Calculated properties

[r²SCAN on r²SCAN+rVV10 geometries] amorphous SiO2 with 4.1 OH groups/nm², surface O atom (bonded to Si, and to Si of the adsorbate; 0.4 Å below the adsorbate-free surface's top heavy atom) beside the adsorbed product of the step O-SiH(NMe2)2* + H2O → O-SiH(NMe2)(OH)* + HNMe2 (earlier: SiH(NMe2)3 binds at O-H and loses NMe2 as HNMe2), surface coverage 0.69 nm⁻² (remark: one small patch, and a learned potential made the glass; the surface is metastable, as it has a lower form; the product may have lower forms): net Bader charge of the oxygen atom in the ground state = -1.62 e, Bader charge on O in the core-hole state, including the charge of the hole = -0.91 e
[r2SCAN meta-GGA] monoclinic HfO2, Ir in an interstitial position (Ir_i), charge -1, atom: O with 1 Ir at 2.00 Å and 3 Hf at 2.13 to 2.21 Å, 2.0 Å from the defect: net Bader charge on O in the ground state = -1.17 e, shift in the QTAIM atomic charge of O from its value in the defect-free crystal = 0.12 e
[r2SCAN meta-GGA] monoclinic ZrO2 in P21/c, Cl on O's site next to a vacancy of O, charge +3, on the O site with 3 Zr at 2.05 to 2.16 Å: q_Bader(O) for one atom 3.0 Å from the defect center (higher of 2 distinct values at this distance) = -1.29 e, Bader charge of one O atom 3.2 Å from the defect center = -1.29 e, O Bader charge averaged over 2 atoms located 3.6 Å from the center of the defect = -1.33 e, Bader charge of one O atom 3.7 Å from the defect center = -1.31 e, Bader charge of one Zr atom 3.7 Å from the defect center = 2.64 e, Bader charge of one O atom 3.8 Å from the defect center = -1.31 e
[r²SCAN on r²SCAN+rVV10 geometries] amorphous Al2O3 with 7.2 OH per nm², surface O atom (bonded to H and 2 Al; donating an H bond to O; 2.5 Å below the adsorbate-free surface's top heavy atom) beside the adsorbed product of the step O-H* + HfCl4 → O-HfCl3* + HCl, coverage 0.90 per nm² (remark: one small patch, and a learned potential made the glass; the surface is metastable, as it has a lower form; the product may have lower forms): net Bader charge of the oxygen atom in the ground state = -1.55 e, Bader charge on O in the core-hole state, including the charge of the hole = -0.91 e
[r²SCAN on r²SCAN+rVV10 geometries] bare CoSi2(111), ending in a Si-Co-Si trilayer, O atom (bonded to H and C) of intact adsorbed acetic acid, coverage 0.91 per nm² (remark: at best metastable, as a reacted form is lower): net Bader charge of the oxygen atom in the ground state = -1.23 e, Bader charge on O in the core-hole state, including the charge of the hole = -0.78 e, gain in QTAIM electron population of the adsorbate due to the core hole (exaggerates the charge transfer) = 0.78
[r2SCAN meta-GGA] InGaZnO4 in P2/m, Li-vacancy pair (LiZn–VO), Ga and Zn ordered in rows, charge +1, on the O site with 1 Zn at 1.98 Å and 3 In at 2.15 to 2.17 Å, atom: O with 1 Ga at 1.89 Å, 1 Li at 1.91 Å, 1 Zn at 1.99 Å and 1 In at 2.37 Å, 1.9 Å from the defect: net Bader charge on O in the ground state = -1.32 e, shift in the QTAIM atomic charge of O from its value in the defect-free crystal = -0.02 e
[r2SCAN meta-GGA] HfZrO4 in Pc, Al on Zr's site next to Al on Zr's site, polar orthorhombic phase, Hf and Zr in alternate (001) planes, charge -2: Bader charge of one O atom 1.0 Å from the defect center = -1.46 e, Bader charge of one O atom 1.7 Å from the defect center = -1.39 e, Bader charge of one O atom 2.3 Å from the defect center = -1.43 e, Bader charge of one O atom 2.4 Å from the defect center = -1.38 e, Bader charge of one Hf atom 2.7 Å from the defect center = 2.65 e, Bader charge of one O atom 2.7 Å from the defect center = -1.38 e
[r2SCAN meta-GGA] hexagonal La2O3, Zn-on-La substitution (ZnLa), charge -1, atom: O with 5 La at 2.42 to 2.81 Å, 3.5 Å from the defect: net Bader charge on O in the ground state = -1.42 e, shift in the QTAIM atomic charge of O from its value in the defect-free crystal = 0.02 e
[r²SCAN on r²SCAN+rVV10 geometries] Ru(0001) surface with a 1/4 ML p(2×2) oxygen adlayer in hcp hollow sites, O atom (bonded to O, and to 2 Ru of the surface) of intact adsorbed O2, surface coverage 0.99 nm⁻² (remark: at best metastable, as a reacted form is lower): net Bader charge of the oxygen atom in the ground state = -0.43 e, Bader charge on O in the core-hole state, including the charge of the hole = -0.35 e, gain in QTAIM electron population of the adsorbate due to the core hole (exaggerates the charge transfer) = 0.85
[r2SCAN meta-GGA] Ir in Fm-3m, O_i diffusion, rate-limiting transition state for 3D diffusion, O adjacent to 6 Ir: net Bader charge of oxygen = -0.89 e, oxygen atomic volume V from Bader partitioning = 6.8 Å3
[r2SCAN meta-GGA] cubic In2O3, Hf-vacancy pair (HfIn–VIn), charge -2, on the In site with 6 O at 2.18 Å and the In site with 6 O at 2.13 to 2.23 Å, atom: O with 1 Hf at 2.05 Å and 2 In at 2.07 to 2.11 Å, 2.1 Å from the defect: net Bader charge on O in the ground state = -1.28 e, shift in the QTAIM atomic charge of O from its value in the defect-free crystal = 0.01 e